MS2 predicts that rhombohedral Sb (R-3m) (remark: doubtful) has a near-Fermi-level density of states (DOS, window half-width ≈ 0.4 eV) of 0.171 states/eV per atom.
GGA-PBE gives TiV2NbO8 (C2/m, no. 12) a near-Fermi-level density of states (DOS, window half-width ≈ 0.4 eV) of 0.480 states/eV per atom, a degree of spin polarisation around EF of 92.14 % and a largest local magnetic moment (spin contribution) of 1.347 Bohr magnetons.
PBE+D3(BJ) predicts that Ti4Se3Te5 (Pm, no. 6) has a near-Fermi-level density of states (DOS, window half-width ≈ 0.4 eV) of 0.466 states/eV per atom.
PBE+D4 predicts that CuO (cupric oxide) (P6_3mc, no. 186) has a near-Fermi-level density of states (DOS, window half-width ≈ 0.4 eV) of 1.107 states/eV per atom and a degree of spin polarisation around EF of -8.66 %.
GGA-PBEsol gives Nb5C6 (P6_3/mcm, no. 193) a near-Fermi-level density of states (DOS, window half-width ≈ 0.4 eV) of 0.315 states/eV per atom.
GGA-PBEsol predicts that CeC3O6H3 (R3m, no. 160) ((0001) in-plane biaxial strain of -2%) (remark: doubtful) has a near-Fermi-level density of states (DOS, window half-width ≈ 0.4 eV) of 0.518 states/eV per atom.
GGA-PBE gives Ta2Si2CGe3 (Cmm2) (at 12 GPa) a near-Fermi-level density of states (DOS, window half-width ≈ 0.4 eV) of 0.392 states/eV per atom.
GGA-PBEsol predicts that Al8BC5 (R-3m) (-1.6% uniaxial strain along [0001]) (remark: doubtful) has a near-Fermi-level density of states (DOS, window half-width ≈ 0.4 eV) of 0.188 states/eV per atom.